According to r2SCAN, LaVON (space group P4/nmm) has a formation energy per atom of -2.1 eV per atom.